First-principles data

antiperovskite Co4N by TM -> average volume per atom 10.1 Å³/atom
IF3 in P-1 by HSE06+D3 -> average volume per atom 18.4 Å³/atom
Pd2Si3 in P-4c2 by r2SCAN -> average volume per atom 15.4 Å³/atom
Hf2C in Pnma by SevenNet-l3i5 (machine-learned potential) -> average volume per atom 16.4 Å³/atom